polar orthorhombic (Pca21) HfO2 with Sn on 6.25% of the cation sites, (111) film at -2% biaxial strain, one quasi-random Hf30Sn2O64 cell, uniform polarization reversal through the tetragonal structure
functional: DFT-r2SCAN
remark: not checked against measurements
ΔE between final and initial polarization states, E_final − E_initial, with dopants kept on their original sites: -3.2 meV per formula unit
spontaneous polarisation along c, taken as half the switched charge: 54.7 μC/cm²

polar orthorhombic (Pca21) HfO2 with Y on 3.12% of the cation sites and V on 3.12% of the cation sites, stress-free, one quasi-random Hf30YVO64 cell, uniform polarization reversal with the polar and spacer layers swapping roles
functional: DFT (LDA)
remark: not checked against measurements
ΔE between final and initial polarization states, E_final − E_initial, with dopants kept on their original sites: -0.8 meV per formula unit
spontaneous polarisation along c, taken as half the switched charge: 54.1 μC/cm²

polar orthorhombic (Pca21) ZrO2 with Zn on 3.12% of the cation sites and Mo on 3.12% of the cation sites, stress-free, one quasi-random Zr30ZnMoO64 cell, uniform polarization reversal with the polar and spacer layers swapping roles
functional: DFT (LDA)
remark: not checked against measurements
ΔE between final and initial polarization states, E_final − E_initial, with dopants kept on their original sites: -1.0 meV per formula unit
spontaneous polarisation along c, taken as half the switched charge: 55.6 μC/cm²

polar orthorhombic (Pca21) Hf0.5Zr0.5O2 with Cr on 18.8% of the cation sites and compensating vacancies on 4.69% of the O sites, stress-free, one quasi-random Hf13Zr13Cr6O61 cell, uniform polarization reversal through the tetragonal structure
functional: DFT-PBEsol
remark: not checked against measurements; an electronic state is unsure; the tetragonal structure is no minimum here, so the path may pass by others
ΔE between final and initial polarization states, E_final − E_initial, with dopants kept on their original sites: 54.2 meV per formula unit
spontaneous polarisation along c, taken as half the switched charge: 40.1 μC/cm²

polar orthorhombic (Pca21) ZrO2 with Sc on 6.25% of the cation sites and W on 3.12% of the cation sites, stress-free, one quasi-random Zr29Sc2WO64 cell, uniform polarization reversal with the polar and spacer layers swapping roles
functional: DFT-PBEsol
remark: not checked against measurements
ΔE between final and initial polarization states, E_final − E_initial, with dopants kept on their original sites: 1.3 meV per formula unit
spontaneous polarisation along c, taken as half the switched charge: 53.8 μC/cm²

polar orthorhombic (Pca21) Hf0.5Zr0.5O2 with Sc on 12.5% of the cation sites and compensating vacancies on 3.12% of the O sites, (001) film at 0% biaxial strain, one quasi-random Hf14Zr14Sc4O62 cell, uniform polarization reversal with oxygen crossing the cation planes, through Pbcm
functional: DFT-r2SCAN
remark: not checked against measurements
ΔE between final and initial polarization states, E_final − E_initial, with dopants kept on their original sites: 13.9 meV per formula unit
spontaneous polarisation along c, taken as half the switched charge: 73.2 μC/cm²

Pca2₁ HfO2 with 6.25% Y on cation sites and 3.12% H on anion sites, stress-free, one quasi-random Hf30Y2O62H2 cell, uniform polarization reversal with the polar and spacer layers swapping roles
functional: DFT (LDA)
remark: not checked against measurements
ΔE between final and initial polarization states, E_final − E_initial, with dopants kept on their original sites: 25.3 meV per formula unit
spontaneous polarisation along c, taken as half the switched charge: 53.9 μC/cm²

polar o-phase Hf0.5Zr0.5O2 (Pca21, No. 29) with S at an anion-site fraction of 1.56%, stress-free, one quasi-random Hf16Zr16O63S cell, uniform polarization reversal with the polar and spacer layers swapping roles
functional: DFT (LDA)
remark: not checked against measurements
ΔE between final and initial polarization states, E_final − E_initial, with dopants kept on their original sites: 26.0 meV per formula unit
spontaneous polarisation along c, taken as half the switched charge: 56.4 μC/cm²

aluminum- and gadolinium-doped Pca2_1 Hf0.5Zr0.5O2 with the two dopants on 3.12% and 3.12% of the cation sites respectively and 1.56% of the O sites vacant for charge compensation, stress-free, one quasi-random Hf15Zr15AlGdO63 cell, uniform polarization reversal with the polar and spacer layers swapping roles
functional: r2SCAN+rVV10
remark: not checked against measurements
ΔE between final and initial polarization states, E_final − E_initial, with dopants kept on their original sites: 22.2 meV per formula unit
spontaneous polarisation along c, taken as half the switched charge: 46.7 μC/cm²

Pca2_1 ZrO2:La with 6.25% La on the cation sublattice and 1.56% compensating plus 3.12% uncompensated V_O on the O sublattice, stress-free, one quasi-random Zr30La2O61 cell, uniform polarization reversal with the polar and spacer layers swapping roles
functional: r2SCAN+rVV10
remark: not checked against measurements; an electronic state is unsure
ΔE between final and initial polarization states, E_final − E_initial, with dopants kept on their original sites: 27.0 meV per formula unit

polar orthorhombic (Pca21) HfO2 with Y on 6.25% of the cation sites and W on 3.12% of the cation sites, stress-free, one quasi-random Hf29Y2WO64 cell, uniform polarization reversal with the polar and spacer layers swapping roles
functional: DFT-r2SCAN
remark: not checked against measurements
ΔE between final and initial polarization states, E_final − E_initial, with dopants kept on their original sites: 1.0 meV per formula unit
spontaneous polarisation along c, taken as half the switched charge: 51.3 μC/cm²

Pca2_1 ZrO2:Sc with 6.25% Sc on the cation sublattice and 1.56% compensating plus 3.12% uncompensated V_O on the O sublattice, stress-free, one quasi-random Zr30Sc2O61 cell, uniform polarization reversal through the tetragonal structure
functional: r2SCAN+rVV10
remark: not checked against measurements
ΔE between final and initial polarization states, E_final − E_initial, with dopants kept on their original sites: 10.0 meV per formula unit
spontaneous polarisation along c, taken as half the switched charge: 48.9 μC/cm²

polar orthorhombic (Pca21) HfO2 with Ti on 6.25% of the cation sites, (001) film at +2% biaxial strain, one quasi-random Hf30Ti2O64 cell, uniform polarization reversal through the tetragonal structure
functional: DFT (LDA)
remark: not checked against measurements; the tetragonal structure is no minimum here, so the path may pass by others
ΔE between final and initial polarization states, E_final − E_initial, with dopants kept on their original sites: 2.1 meV per formula unit
spontaneous polarisation along c, taken as half the switched charge: 49.5 μC/cm²